{"compound": "non-crystalline Se60As40", "system": "holes trapped by the film itself, mean over sites", "method": "r2SCAN", "remark": "the same calculation in HSE06 missed its lab check; a learned potential made the glass", "(2+/+) double donor level above the valence band [eV]": 0.23, "(+/0) donor level above the valence band [eV]": -0.02, "(2+/0) transition level above the valence band [eV]": 0.11}
{"compound": "non-crystalline O60Y40", "system": "C-on-Y substitution (C_Y), mean over sites", "method": "r2SCAN", "remark": "the same calculation in HSE06 failed its lab check; a learned potential made the glass", "(+/0) donor level above the valence band [eV]": 3.52, "(0/-) acceptor level above the valence band [eV]": 1.63, "(+/-) transition level above the valence band [eV]": 2.58}
{"compound": "amorphous Si3N4", "system": "H on N's site, mean over sites", "method": "HSE06", "remark": "this method failed its lab check in oxides; a learned potential made the glass", "(2+/+) double donor level above the valence band [eV]": 1.96, "(2+/+) double donor level below the conduction band [eV]": 2.25, "(+/0) donor level above the valence band [eV]": 0.91, "(+/0) donor level below the conduction band [eV]": 3.30, "(2+/0) transition level above the valence band [eV]": 1.43, "(2+/0) transition level below the conduction band [eV]": 2.78}
{"compound": "non-crystalline O66.67Si33.33", "system": "O vacancy (V_O), mean over sites", "method": "r2SCAN", "remark": "the same calculation in HSE06 failed its lab check; a learned potential made the glass", "(2+/+) double donor level above the valence band [eV]": 2.22, "(+/0) donor level above the valence band [eV]": 1.18, "(0/-) acceptor level above the valence band [eV]": 6.54, "(-/2-) double acceptor level above the valence band [eV]": 6.24, "(2+/0) transition level above the valence band [eV]": 1.70, "(0/2-) transition level above the valence band [eV]": 6.39}